Relaxed structures from a DFT study of O on C's site at the triple Shockley stacking fault (5,3) on (0001) in SiC (P63mc); 4H polytype

They can include metastable forms, forms that only their symmetry keeps from distorting, and reference structures, such as a clean host or a free molecule. Many lattices were held, and may come from another functional. Learned potentials proposed many of the starting structures, and made any amorphous part.

A periodic cell with the fault and a point defect at one site (143 C, 1 O and 144 Si atoms), relaxed in r2SCAN:
288
Lattice="9.2277 -5.3276 0 0 10.6552 0 -1.538 -0.8879 30.1988" pbc="T T T"
Si 7.64 -2.66 0.014
Si 6.137 0.01 0.005
Si 9.22 -0.03 0.01
Si 7.7 2.652 0.004
Si 3.077 5.31 0.004
Si 6.147 5.343 0.004
Si 9.196 5.309 0.02
Si 1.516 7.946 0.014
Si 4.584 8 0.01
Si 2.963 -0.115 0.112
Si 1.382 2.624 0.112
C 4.558 2.632 1.778
C 4.589 -2.677 1.903
C 7.655 -2.675 1.908
C -0.022 -0.012 1.914
C 6.126 -0.015 1.895
C 7.667 2.652 1.894
C -0.024 5.313 1.903
C 3.05 5.313 1.895
C 6.13 5.314 1.894
C 1.51 7.967 1.908
C 3.047 -0.052 1.956
C 1.479 2.665 1.956
Si 6.123 -3.569 2.528
Si 4.599 -0.912 2.546
Si 7.662 -0.9 2.528
Si 3.048 1.76 2.505
Si 6.106 1.769 2.481
Si 1.51 4.439 2.546
Si 4.585 4.404 2.481
Si 7.664 4.425 2.526
Si -0.03 7.087 2.528
Si 3.052 7.086 2.528
Si 1.502 -0.919 2.555
Si -0.046 1.761 2.556
C 6.128 -3.567 4.414
C 1.511 -0.907 4.43
C 4.598 -0.904 4.424
C 7.666 -0.9 4.413
C -0.03 1.762 4.43
C 3.055 1.764 4.399
C 6.119 1.768 4.385
C 1.516 4.434 4.424
C 4.591 4.416 4.385
C 7.666 4.426 4.413
C -0.026 7.091 4.414
C 3.054 7.089 4.413
Si 1.517 0.876 5.045
Si 4.592 0.878 5.038
Si 7.66 0.879 5.034
Si 3.057 3.539 5.038
Si 6.126 3.537 5.033
Si 4.591 6.195 5.035
Si 7.663 -4.456 5.052
Si 3.057 -1.791 5.05
Si 6.133 -1.792 5.051
Si -0.023 3.543 5.05
Si 1.515 6.207 5.051
Si -0.028 8.865 5.052
C 7.671 -4.451 6.941
C 3.06 -1.787 6.94
C 6.136 -1.788 6.94
C 1.523 0.879 6.936
C 4.597 0.879 6.932
C 7.668 0.88 6.93
C -0.017 3.544 6.94
C 3.06 3.542 6.932
C 6.133 3.541 6.929
C 1.52 6.209 6.94
C 4.596 6.201 6.93
C -0.02 8.869 6.941
Si 6.134 -3.564 7.563
Si 1.522 -0.897 7.562
Si 4.599 -0.897 7.561
Si 7.673 -0.896 7.562
Si -0.016 1.767 7.562
Si 3.061 1.767 7.56
Si 6.134 1.768 7.559
Si 1.523 4.431 7.561
Si 4.598 4.429 7.559
Si 7.67 4.429 7.563
Si -0.019 7.094 7.563
Si 3.061 7.093 7.562
C 6.14 -3.559 9.448
C 1.527 -0.894 9.448
C 4.603 -0.893 9.448
C 7.679 -0.893 9.448
C -0.011 1.77 9.448
C 3.066 1.77 9.447
C 6.141 1.77 9.446
C 1.528 4.433 9.448
C 4.603 4.433 9.446
C 7.677 4.433 9.449
C -0.012 7.097 9.448
C 3.066 7.097 9.448
Si 4.604 -2.669 10.076
Si 7.68 -2.669 10.074
Si -0.01 -0.006 10.075
Si 3.066 -0.005 10.075
Si 6.142 -0.005 10.075
Si 1.528 2.658 10.075
Si 4.604 2.658 10.075
Si 7.679 2.658 10.076
Si -0.009 5.322 10.076
Si 3.067 5.322 10.075
Si 6.141 5.322 10.076
Si 1.528 7.985 10.074
C 4.61 -2.666 11.962
C 7.685 -2.666 11.961
C -0.005 -0.003 11.962
C 3.072 -0.002 11.962
C 6.147 -0.002 11.962
C 1.534 2.661 11.962
C 4.609 2.661 11.962
C 7.685 2.661 11.963
C -0.004 5.325 11.962
C 3.072 5.325 11.962
C 6.147 5.325 11.962
C 1.534 7.989 11.961
Si 7.686 -4.442 12.589
Si 3.072 -1.778 12.589
Si 6.149 -1.777 12.589
Si 1.534 0.886 12.589
Si 4.611 0.886 12.589
Si 7.687 0.886 12.589
Si -0.003 3.55 12.589
Si 3.073 3.55 12.589
Si 6.148 3.55 12.589
Si 1.535 6.214 12.589
Si 4.61 6.214 12.589
Si -0.003 8.877 12.589
C 7.692 -4.438 14.476
C 3.078 -1.774 14.476
C 6.154 -1.774 14.476
C 1.54 0.889 14.476
C 4.616 0.889 14.476
C 7.692 0.889 14.476
C 0.003 3.553 14.476
C 3.078 3.553 14.476
C 6.154 3.553 14.476
C 1.541 6.217 14.476
C 4.616 6.217 14.476
C 0.003 8.881 14.476
Si 6.155 -3.55 15.103
Si 1.541 -0.886 15.102
Si 4.617 -0.886 15.103
Si 7.693 -0.886 15.103
Si 0.003 1.778 15.102
Si 3.079 1.778 15.103
Si 6.155 1.778 15.103
Si 1.541 4.442 15.103
Si 4.617 4.442 15.102
Si 7.693 4.442 15.102
Si 0.004 7.106 15.103
Si 3.079 7.106 15.103
C 6.161 -3.547 16.989
C 1.547 -0.883 16.989
C 4.623 -0.883 16.989
C 7.699 -0.883 16.989
C 0.009 1.781 16.989
C 3.085 1.781 16.989
C 6.161 1.781 16.989
C 1.547 4.445 16.989
C 4.623 4.445 16.989
C 7.699 4.445 16.988
C 0.009 7.109 16.989
C 3.085 7.109 16.989
Si 4.625 -2.659 17.621
Si 7.7 -2.658 17.621
Si 0.01 0.006 17.621
Si 3.086 0.005 17.621
Si 6.162 0.006 17.62
Si 1.548 2.669 17.62
Si 4.624 2.67 17.62
Si 7.7 2.67 17.621
Si 0.01 5.334 17.621
Si 3.086 5.333 17.62
Si 6.163 5.333 17.621
Si 1.548 7.997 17.621
C 4.631 -2.657 19.513
C 7.706 -2.655 19.513
C 0.015 0.009 19.513
C 3.091 0.008 19.513
C 6.167 0.009 19.511
C 1.553 2.673 19.512
C 4.629 2.673 19.512
C 7.706 2.674 19.513
C 0.015 5.338 19.513
C 3.092 5.335 19.511
C 6.169 5.336 19.513
C 1.554 8 19.513
Si 6.171 -3.543 20.14
Si 1.554 -0.879 20.139
Si 4.63 -0.88 20.137
Si 7.705 -0.877 20.137
Si 0.016 1.785 20.139
Si 3.092 1.785 20.136
Si 6.169 1.786 20.136
Si 1.554 4.449 20.137
Si 4.631 4.449 20.136
Si 7.707 4.45 20.141
Si 0.017 7.116 20.14
Si 3.093 7.111 20.137
C 6.178 -3.542 22.029
C 1.559 -0.876 22.025
C 4.635 -0.877 22.023
C 7.709 -0.873 22.022
C 0.021 1.788 22.025
C 3.097 1.788 22.022
C 6.175 1.79 22.022
C 1.558 4.452 22.023
C 4.637 4.453 22.022
C 7.712 4.453 22.029
C 0.022 7.121 22.029
C 3.098 7.112 22.022
Si 3.097 -1.768 22.647
Si 4.638 0.901 22.645
Si 0.018 3.565 22.647
Si 3.1 3.566 22.645
Si 7.718 -4.43 22.663
Si 6.174 -1.764 22.65
Si 1.56 0.9 22.651
Si 7.713 0.903 22.651
Si 6.175 3.565 22.652
Si 1.559 6.229 22.65
Si 4.639 6.228 22.651
Si 0.023 8.899 22.663
C 3.098 -1.768 24.529
C 6.177 -1.764 24.537
C 1.572 0.908 24.537
C 4.647 0.904 24.527
C 7.72 0.907 24.537
C 0.018 3.566 24.529
C 3.106 3.572 24.527
C 6.179 3.567 24.539
C 1.561 6.231 24.537
C 4.645 6.232 24.537
C 7.728 -4.43 24.559
C 0.028 8.907 24.559
Si 3.112 0.01 25.149
Si 1.565 2.69 25.149
Si 7.714 -2.651 25.173
Si 4.636 -2.647 25.169
Si 0.053 0.03 25.218
Si 6.184 0.013 25.16
Si 4.64 2.679 25.162
Si 7.717 2.683 25.176
Si 0.026 5.338 25.169
Si 3.104 5.349 25.16
Si 6.182 5.342 25.176
Si 1.561 8.006 25.173
C 3.151 -0.003 27.02
C 6.2 0.009 27.046
C 1.573 2.73 27.02
C 3.108 5.365 27.046
C 7.711 -2.654 27.068
C 4.632 -2.643 27.067
C 4.636 2.676 27.056
C 7.719 2.686 27.07
C 0.027 5.333 27.067
C 6.185 5.342 27.07
C 1.557 8.005 27.068
C 0.104 0.06 27.154
Si 7.726 -4.424 27.708
Si 3.086 -1.752 27.682
Si 6.172 -1.763 27.685
Si 4.669 0.887 27.663
Si 7.722 0.897 27.685
Si 1.751 1.011 27.727
Si 0.025 3.548 27.682
Si 3.103 3.6 27.663
Si 6.171 3.563 27.687
Si 1.559 6.226 27.685
Si 4.638 6.239 27.685
Si 0.032 8.903 27.709
C 4.676 0.873 29.542
C 3.094 3.613 29.543
C 7.611 -4.449 29.592
C 6.136 -1.78 29.575
C 3.017 -1.719 29.582
C 7.697 0.852 29.572
C 0.02 3.473 29.582
C 6.14 3.545 29.574
C 1.526 6.204 29.575
C 4.586 6.24 29.572
C -0.048 8.816 29.592
O 1.015 0.586 29.976
Si 3.108 1.795 29.969

A periodic cell with the fault and a point defect at one site (143 C, 1 O and 144 Si atoms), relaxed in r2SCAN:
288
Lattice="9.2277 -5.3276 0 0 10.6552 0 -1.538 -0.8879 30.1988" pbc="T T T"
Si 4.617 -2.665 -0.002
Si 4.612 2.663 -0.002
Si 0.001 5.332 -0.002
C 4.615 -2.664 1.9
C 7.707 -2.698 1.901
C 3.038 0.002 1.902
C 6.152 0 1.899
C 1.522 2.63 1.901
C 4.614 2.664 1.9
C 7.711 2.695 1.902
C 0 5.328 1.9
C 3.077 5.328 1.899
C 6.19 5.33 1.902
C 1.518 8.022 1.902
Si 6.151 -3.551 2.531
Si 4.606 -0.889 2.527
Si 7.695 -0.895 2.527
O 0.001 -0.006 2.517
Si 3.078 1.777 2.531
Si 6.156 1.783 2.527
Si 1.534 4.433 2.527
Si 4.623 4.439 2.527
Si 0 7.101 2.531
Si 3.073 7.111 2.527
Si 1.564 -0.904 2.598
Si 0.001 1.803 2.593
Si 7.665 4.424 2.598
C 6.153 -3.552 4.42
C 4.615 -0.889 4.417
C 7.691 -0.888 4.417
C 3.076 1.775 4.42
C 6.152 1.776 4.417
C 1.538 4.44 4.417
C 4.615 4.439 4.417
C 0.001 7.104 4.42
C 3.077 7.104 4.417
C 1.557 -0.899 4.461
C 0.001 1.796 4.458
C 7.672 4.429 4.461
Si 7.686 -4.437 5.074
Si 3.09 -1.784 5.073
Si 6.154 -1.775 5.051
Si 1.544 0.89 5.074
Si 4.615 0.886 5.051
Si 7.689 0.888 5.051
Si 6.139 3.544 5.073
Si 0.001 3.566 5.071
Si 3.076 3.553 5.051
Si 1.54 6.216 5.051
Si 4.614 6.214 5.051
Si 0.001 8.873 5.075
C 6.154 -1.775 6.944
C 4.614 0.886 6.944
C 7.689 0.889 6.944
C 3.075 3.552 6.944
C 1.54 6.217 6.944
C 4.615 6.214 6.944
C 7.689 -4.439 6.957
C 3.083 -1.78 6.957
C 1.54 0.889 6.957
C 6.146 3.548 6.957
C 0.001 3.559 6.956
C 0.001 8.878 6.957
Si 6.15 -3.55 7.574
Si 1.542 -0.89 7.578
Si 4.618 -0.888 7.576
Si 7.689 -0.885 7.575
Si 0.001 1.779 7.578
Si 3.079 1.777 7.574
Si 6.151 1.773 7.576
Si 1.54 4.443 7.575
Si 4.611 4.439 7.576
Si 7.687 4.438 7.578
Si 0.001 7.1 7.574
Si 3.079 7.101 7.575
C 6.151 -3.551 9.457
C 1.54 -0.888 9.46
C 4.616 -0.887 9.458
C 7.689 -0.887 9.458
C 0.001 1.777 9.459
C 3.078 1.777 9.457
C 6.152 1.774 9.458
C 1.54 4.441 9.458
C 4.613 4.44 9.458
C 7.69 4.439 9.46
C 0.001 7.102 9.457
C 3.077 7.102 9.458
Si 4.614 -2.663 10.085
Si 7.69 -2.663 10.085
Si 0.001 0 10.086
Si 3.078 0.001 10.085
Si 6.153 0 10.087
Si 1.539 2.665 10.085
Si 4.615 2.664 10.085
Si 7.69 2.663 10.085
Si 0.001 5.327 10.085
Si 3.077 5.328 10.087
Si 6.151 5.328 10.085
Si 1.539 7.99 10.085
C 4.614 -2.664 11.969
C 7.69 -2.664 11.969
C 0.001 0 11.969
C 3.077 0 11.969
C 6.152 0 11.97
C 1.539 2.664 11.969
C 4.615 2.664 11.969
C 7.69 2.663 11.969
C 0.001 5.327 11.969
C 3.077 5.328 11.97
C 6.152 5.328 11.969
C 1.538 7.991 11.969
Si 7.69 -4.44 12.595
Si 3.076 -1.776 12.595
Si 6.152 -1.776 12.596
Si 1.539 0.888 12.595
Si 4.615 0.888 12.596
Si 7.69 0.888 12.596
Si 0 3.552 12.595
Si 3.077 3.552 12.596
Si 6.152 3.552 12.595
Si 1.538 6.216 12.596
Si 4.614 6.216 12.596
Si 0.001 8.879 12.596
C 7.69 -4.44 14.479
C 3.076 -1.775 14.479
C 6.152 -1.776 14.479
C 1.538 0.888 14.479
C 4.614 0.888 14.479
C 7.69 0.888 14.479
C 0 3.552 14.479
C 3.076 3.552 14.479
C 6.152 3.552 14.479
C 1.538 6.216 14.479
C 4.614 6.216 14.479
C 0 8.879 14.479
Si 6.152 -3.552 15.105
Si 1.538 -0.888 15.105
Si 4.614 -0.888 15.105
Si 7.69 -0.888 15.105
Si 0 1.776 15.105
Si 3.076 1.776 15.105
Si 6.152 1.776 15.105
Si 1.538 4.44 15.105
Si 4.614 4.44 15.105
Si 7.69 4.44 15.105
Si 0 7.104 15.105
Si 3.076 7.104 15.105
C 6.152 -3.552 16.988
C 1.538 -0.888 16.988
C 4.614 -0.888 16.988
C 7.69 -0.888 16.988
C 0 1.776 16.988
C 3.076 1.776 16.988
C 6.152 1.776 16.988
C 1.538 4.44 16.988
C 4.614 4.44 16.988
C 7.69 4.44 16.988
C 0 7.104 16.988
C 3.076 7.104 16.988
Si 4.614 -2.664 17.619
Si 7.69 -2.664 17.62
Si 0 0 17.62
Si 3.076 0 17.619
Si 6.152 0 17.619
Si 1.538 2.664 17.619
Si 4.614 2.664 17.62
Si 7.69 2.664 17.62
Si 0 5.328 17.619
Si 3.076 5.328 17.619
Si 6.152 5.328 17.62
Si 1.538 7.992 17.62
C 4.614 -2.663 19.508
C 7.69 -2.664 19.509
C 0 0.001 19.509
C 3.076 0.001 19.508
C 6.152 0 19.508
C 1.538 2.664 19.508
C 4.614 2.664 19.509
C 7.69 2.664 19.509
C 0 5.328 19.508
C 3.076 5.328 19.508
C 6.152 5.328 19.509
C 1.538 7.992 19.509
Si 6.151 -3.551 20.134
Si 1.538 -0.887 20.134
Si 4.614 -0.887 20.132
Si 7.69 -0.888 20.133
Si 0 1.776 20.134
Si 3.076 1.777 20.133
Si 6.152 1.776 20.134
Si 1.538 4.44 20.132
Si 4.614 4.44 20.134
Si 7.69 4.44 20.134
Si 0 7.104 20.134
Si 3.076 7.104 20.133
C 6.151 -3.551 22.017
C 1.539 -0.887 22.017
C 4.614 -0.887 22.013
C 7.69 -0.888 22.016
C 0.001 1.777 22.017
C 3.077 1.777 22.017
C 6.152 1.776 22.017
C 1.538 4.44 22.013
C 4.613 4.441 22.017
C 7.69 4.44 22.017
C 0 7.103 22.017
C 3.075 7.104 22.016
Si 7.69 -4.439 22.643
Si 3.077 -1.774 22.643
Si 6.15 -1.775 22.642
Si 1.539 0.889 22.644
Si 4.614 0.887 22.642
Si 7.69 0.887 22.643
Si 0.002 3.553 22.642
Si 3.074 3.553 22.643
Si 6.151 3.552 22.643
Si 1.538 6.214 22.642
Si 4.612 6.217 22.644
Si 0 8.88 22.643
C 7.69 -4.437 24.525
C 3.079 -1.774 24.525
C 6.149 -1.773 24.525
C 1.54 0.89 24.527
C 4.614 0.885 24.525
C 7.69 0.886 24.527
C 0.003 3.554 24.525
C 3.073 3.554 24.525
C 6.15 3.551 24.525
C 1.538 6.213 24.525
C 4.612 6.217 24.527
C 0.002 8.879 24.525
Si 4.614 -2.663 25.161
Si 7.69 -2.655 25.152
Si 0.002 0.002 25.154
Si 3.076 0 25.162
Si 6.151 0.001 25.161
Si 1.538 2.665 25.161
Si 4.607 2.66 25.153
Si 7.69 2.662 25.154
Si 0.001 5.329 25.161
Si 3.076 5.328 25.161
Si 6.15 5.33 25.154
Si 1.545 7.988 25.153
C 7.69 -2.648 27.031
C 0.004 0.003 27.039
C 4.602 2.658 27.032
C 7.69 2.66 27.039
C 6.148 5.331 27.039
C 1.551 7.985 27.032
C 4.616 -2.663 27.057
C 3.075 -0.001 27.057
C 6.151 0.003 27.057
C 1.536 2.665 27.057
C 0.002 5.33 27.057
C 3.077 5.326 27.057
Si 7.69 -4.432 27.649
Si 3.075 -1.778 27.676
Si 6.156 -1.775 27.676
Si 1.535 0.886 27.677
Si 4.613 0.892 27.676
Si 7.69 0.893 27.677
Si 3.078 3.55 27.676
Si -0.003 3.553 27.676
Si 6.148 3.55 27.651
Si 1.54 6.219 27.676
Si 4.618 6.214 27.677
Si 0.005 8.878 27.651
C 7.69 -4.4 29.501
C 6.121 3.535 29.504
C 0.032 8.862 29.504
C 3.077 -1.776 29.573
C 6.153 -1.774 29.572
C 1.532 0.885 29.573
C 4.614 0.889 29.573
C 7.69 0.896 29.574
C 0 3.554 29.573
C 3.076 3.552 29.573
C 1.54 6.217 29.573
C 4.621 6.213 29.573
Si 7.69 4.445 30.034
Si 6.171 -3.559 30.185
Si 1.522 -0.899 30.187
Si 4.615 -0.887 30.193
Si -0.018 1.769 30.185
Si 6.151 1.797 30.187
Si 1.539 4.441 30.193
Si 4.631 4.429 30.187
Si 0.003 7.125 30.186

A periodic cell with the fault and a point defect at one site (143 C, 1 O and 144 Si atoms), relaxed in r2SCAN:
288
Lattice="9.2277 -5.3276 0 0 10.6552 0 -1.538 -0.8879 30.1988" pbc="T T T"
Si 4.626 -2.656 0.011
Si 3.106 0.008 0.01
Si 6.168 0.007 0.014
Si 1.56 2.688 0.008
Si 4.628 2.672 0.016
Si 7.704 2.672 0.038
Si 0.013 5.335 0.01
Si 3.091 5.339 0.013
Si 6.167 5.336 0.038
O 0.558 0.331 1.555
C 4.617 -2.666 1.901
C 7.702 -2.697 1.88
C 3.113 -0.005 1.906
C 6.159 -0.02 1.903
C 7.664 2.631 1.915
C 1.557 2.704 1.904
C 4.616 2.664 1.905
C 0 5.331 1.901
C 3.066 5.346 1.903
C 6.12 5.32 1.917
C 1.514 8.018 1.881
Si 6.15 -3.573 2.527
Si 1.562 -0.881 2.505
Si 4.631 -0.897 2.531
Si 7.698 -0.899 2.523
Si 0.025 1.806 2.503
Si 3.086 1.781 2.527
Si 6.145 1.765 2.537
Si 4.605 4.439 2.537
Si 1.541 4.462 2.531
Si -0.019 7.111 2.527
Si 3.071 7.117 2.523
Si 7.642 4.403 2.636
C 6.145 -3.563 4.412
C 1.503 -0.875 4.382
C 4.602 -0.899 4.415
C 7.68 -0.903 4.408
C -0.006 1.739 4.379
C 3.066 1.77 4.415
C 6.132 1.758 4.424
C 1.523 4.436 4.414
C 4.59 4.431 4.423
C -0.013 7.103 4.412
C 3.058 7.102 4.408
C 7.622 4.4 4.51
Si 7.673 -4.469 5.049
Si 3.055 -1.778 5.03
Si 6.14 -1.789 5.046
Si 1.529 0.883 5.044
Si 4.6 0.875 5.05
Si 7.675 0.879 5.045
Si -0.012 3.535 5.03
Si 3.058 3.547 5.049
Si 1.52 6.212 5.046
Si 4.599 6.207 5.045
Si -0.034 8.879 5.05
Si 6.111 3.528 5.081
C 7.674 -4.447 6.941
C 3.054 -1.783 6.928
C 6.136 -1.786 6.937
C 1.52 0.877 6.934
C 4.595 0.875 6.941
C 7.674 0.878 6.939
C -0.017 3.536 6.927
C 3.055 3.542 6.941
C 1.522 6.206 6.937
C 4.598 6.206 6.939
C -0.014 8.869 6.942
C 6.114 3.53 6.969
Si 6.137 -3.561 7.564
Si 1.52 -0.898 7.564
Si 4.595 -0.899 7.56
Si 7.674 -0.899 7.56
Si -0.018 1.765 7.563
Si 3.059 1.766 7.564
Si 6.131 1.761 7.575
Si 1.519 4.429 7.56
Si 4.591 4.429 7.575
Si 7.667 4.426 7.561
Si -0.015 7.095 7.564
Si 3.059 7.095 7.56
C 4.599 -0.898 9.449
C 7.677 -0.898 9.448
C -0.012 1.768 9.45
C 1.522 4.432 9.448
C 3.062 7.097 9.448
C 6.138 -3.56 9.451
C 1.525 -0.895 9.45
C 3.062 1.768 9.451
C 6.138 1.762 9.459
C 4.595 4.434 9.459
C 7.675 4.431 9.451
C -0.014 7.095 9.451
Si 4.6 -2.672 10.077
Si 7.677 -2.672 10.076
Si -0.014 -0.008 10.077
Si 3.063 -0.008 10.077
Si 6.139 -0.011 10.078
Si 1.525 2.656 10.077
Si 4.6 2.656 10.079
Si 7.676 2.655 10.079
Si -0.014 5.32 10.077
Si 3.06 5.322 10.079
Si 6.138 5.32 10.078
Si 1.525 7.984 10.077
C 4.604 -2.67 11.965
C 7.68 -2.671 11.965
C -0.01 -0.006 11.965
C 3.066 -0.006 11.965
C 6.142 -0.009 11.966
C 1.528 2.658 11.965
C 4.603 2.657 11.967
C 7.68 2.657 11.966
C -0.01 5.321 11.965
C 3.064 5.322 11.966
C 6.141 5.322 11.966
C 1.528 7.986 11.965
Si 7.68 -4.446 12.591
Si 3.066 -1.782 12.591
Si 6.142 -1.783 12.591
Si 1.529 0.882 12.59
Si 4.605 0.882 12.591
Si 7.68 0.882 12.591
Si -0.01 3.546 12.591
Si 3.066 3.547 12.591
Si 6.142 3.546 12.592
Si 1.527 6.21 12.592
Si 4.604 6.21 12.591
Si -0.01 8.874 12.591
C 7.684 -4.443 14.479
C 3.07 -1.779 14.479
C 6.146 -1.78 14.479
C 1.532 0.884 14.479
C 4.608 0.884 14.479
C 7.683 0.884 14.479
C -0.006 3.548 14.479
C 3.07 3.548 14.479
C 6.145 3.548 14.479
C 1.531 6.212 14.479
C 4.608 6.212 14.479
C -0.006 8.876 14.479
Si 6.146 -3.555 15.105
Si 1.532 -0.891 15.104
Si 4.608 -0.892 15.104
Si 7.684 -0.891 15.104
Si -0.005 1.772 15.104
Si 3.07 1.773 15.104
Si 6.146 1.772 15.104
Si 1.532 4.436 15.104
Si 4.608 4.436 15.104
Si 7.684 4.436 15.104
Si -0.006 7.1 15.105
Si 3.07 7.1 15.104
C 6.15 -3.553 16.992
C 1.536 -0.889 16.992
C 4.612 -0.889 16.992
C 7.688 -0.889 16.991
C -0.002 1.775 16.992
C 3.074 1.775 16.991
C 6.15 1.775 16.992
C 1.536 4.438 16.992
C 4.612 4.438 16.992
C 7.688 4.438 16.992
C -0.002 7.102 16.992
C 3.074 7.102 16.992
Si 4.613 -2.664 17.622
Si 7.688 -2.665 17.622
Si -0.001 -0.001 17.622
Si 3.075 -0.001 17.622
Si 6.151 -0.001 17.622
Si 1.537 2.663 17.622
Si 4.613 2.663 17.622
Si 7.688 2.663 17.622
Si -0.001 5.327 17.622
Si 3.075 5.327 17.622
Si 6.15 5.327 17.622
Si 1.537 7.991 17.622
C 4.617 -2.662 19.515
C 7.693 -2.662 19.515
C 0.003 0.002 19.515
C 3.079 0.002 19.515
C 6.155 0.002 19.515
C 1.541 2.665 19.515
C 4.617 2.666 19.515
C 7.693 2.665 19.515
C 0.003 5.329 19.515
C 3.079 5.329 19.515
C 6.155 5.329 19.515
C 1.541 7.993 19.515
Si 6.155 -3.55 20.139
Si 1.541 -0.886 20.139
Si 4.617 -0.885 20.139
Si 7.693 -0.886 20.139
Si 0.003 1.778 20.139
Si 3.08 1.778 20.139
Si 6.155 1.778 20.139
Si 1.542 4.442 20.139
Si 4.617 4.442 20.139
Si 7.693 4.442 20.139
Si 0.004 7.105 20.139
Si 3.08 7.106 20.139
C 6.159 -3.547 22.026
C 1.545 -0.884 22.026
C 4.621 -0.882 22.026
C 7.697 -0.883 22.026
C 0.007 1.78 22.026
C 3.083 1.781 22.027
C 6.159 1.78 22.027
C 1.547 4.443 22.026
C 4.621 4.444 22.027
C 7.697 4.444 22.026
C 0.007 7.107 22.026
C 3.083 7.108 22.026
Si 7.697 -4.435 22.651
Si 3.085 -1.77 22.651
Si 6.159 -1.77 22.651
Si 1.546 0.893 22.652
Si 4.622 0.894 22.654
Si 7.697 0.893 22.652
Si 0.009 3.557 22.651
Si 3.085 3.556 22.654
Si 6.159 3.556 22.653
Si 1.546 6.22 22.651
Si 4.622 6.22 22.652
Si 0.008 8.884 22.652
C 7.7 -4.432 24.539
C 3.089 -1.768 24.537
C 6.162 -1.768 24.537
C 1.55 0.895 24.538
C 4.625 0.897 24.543
C 7.7 0.895 24.54
C 0.013 3.56 24.537
C 3.089 3.557 24.543
C 6.163 3.559 24.54
C 1.55 6.221 24.537
C 4.624 6.221 24.54
C 0.011 8.885 24.539
Si 4.626 -2.657 25.169
Si 7.702 -2.652 25.164
Si 0.013 0.008 25.165
Si 3.088 0.008 25.172
Si 6.162 0.007 25.171
Si 1.551 2.671 25.172
Si 4.629 2.673 25.179
Si 7.7 2.671 25.17
Si 0.011 5.336 25.169
Si 3.087 5.333 25.171
Si 6.162 5.334 25.17
Si 1.553 7.997 25.164
C 4.629 -2.657 27.062
C 7.705 -2.646 27.052
C 0.015 0.009 27.056
C 3.091 0.01 27.065
C 6.163 0.009 27.063
C 1.554 2.673 27.065
C 4.636 2.677 27.08
C 7.704 2.672 27.065
C 0.013 5.339 27.062
C 3.089 5.334 27.064
C 6.166 5.337 27.065
C 1.56 7.997 27.053
Si 7.705 -4.417 27.663
Si 3.094 -1.768 27.686
Si 6.165 -1.766 27.685
Si 1.552 0.897 27.689
Si 4.628 0.897 27.697
Si 7.7 0.895 27.689
Si 0.016 3.564 27.686
Si 3.091 3.561 27.697
Si 6.177 3.567 27.706
Si 1.553 6.223 27.686
Si 4.624 6.222 27.689
Si 0.026 8.882 27.664
C 7.708 -4.402 29.542
C 0.039 8.878 29.544
C 3.097 -1.768 29.571
C 6.167 -1.768 29.572
C 1.551 0.896 29.576
C 4.63 0.901 29.581
C 7.697 0.896 29.574
C 0.017 3.568 29.57
C 3.096 3.56 29.582
C 6.203 3.582 29.628
C 1.552 6.225 29.572
C 4.624 6.219 29.575
Si -1.45 -0.835 30.099
Si 6.158 -3.545 30.189
Si 0.008 7.106 30.19
